* andradite (Ca$_{3}$Fe$_{2}$Si$_{3}$O$_{12}$): vdW-DF-cx single-crystal elastic constant C33 263 GPa, single-crystal elastic constant C44 75.6 GPa, single-crystal elastic constant C66 75.6 GPa [experimental value: C44 = 85 GPa (andradite, garnet, single crystal, 298 K, 96 mol% andradite)]
* cubic SrF2 (space group Fm-3m): r2SCANh single-crystal elastic constant C33 129 GPa, single-crystal elastic constant C44 33.3 GPa, single-crystal elastic constant C66 33.3 GPa [experimental value: C44 = 32.91 GPa (fluorite, single crystal, 77 K, ultrasonic)]
* LiF (space group Fm-3m): rVV10 single-crystal elastic constant C33 126 GPa, single-crystal elastic constant C44 62.1 GPa, single-crystal elastic constant C66 62.1 GPa [experimental value: C44 = 63.5 GPa (NaCl structure, single crystal, 298 K, adiabatic, ultrasonic)]
* rock salt terbium mononitride: DFT-HSE06 single-crystal elastic constant C33 344 GPa, single-crystal elastic constant C44 130 GPa, single-crystal elastic constant C66 130 GPa
* geikielite (magnesium metatitanate) (space group R$\bar{3}$, No. 148): BEEF-vdW single-crystal elastic constant C33 251 GPa, single-crystal elastic constant C44 74.4 GPa, single-crystal elastic constant C66 93.3 GPa
* D03 triiron silicide: r2SCAN+D3 single-crystal elastic constant C33 200 GPa, single-crystal elastic constant C44 141 GPa, single-crystal elastic constant C66 141 GPa [experimental value: C44 = 135 GPa (single crystal, 293 K, ultrasonic)]
* B2 YMg (space group Pm$\bar{3}$m, No. 221): optB86b-vdW single-crystal elastic constant C33 52.8 GPa, single-crystal elastic constant C44 39.6 GPa, single-crystal elastic constant C66 39.6 GPa [experimental value: C44 = 39 GPa]
* europium hexaboride (space group Pm$\bar{3}$m, No. 221): PBE0 single-crystal elastic constant C33 446 GPa, single-crystal elastic constant C44 75.0 GPa, single-crystal elastic constant C66 75.0 GPa [experimental value: C44 = 60 GPa (single crystal, 200 K, ultrasonic)]
* tantalum metal (space group Im$\bar{3}$m, No. 229): HSE06+D3 single-crystal elastic constant C33 308 GPa, single-crystal elastic constant C44 93.8 GPa, single-crystal elastic constant C66 93.8 GPa [experimental value: C44 = 82 GPa (single crystal, 300 K)]
* aluminium arsenide: revPBE single-crystal elastic constant C33 101 GPa, single-crystal elastic constant C44 50.6 GPa, single-crystal elastic constant C66 50.6 GPa [experimental value: C44 = 59.4 GPa (cubic, 298 K)]
* copper(I) hydride (space group P6$_{3}$mc, No. 186): B3LYP single-crystal elastic constant C33 135 GPa, single-crystal elastic constant C44 34.9 GPa, single-crystal elastic constant C66 34.0 GPa
* delafossite palladium cobalt oxide: RPBE single-crystal elastic constant C33 456 GPa, single-crystal elastic constant C44 55.9 GPa, single-crystal elastic constant C66 88.7 GPa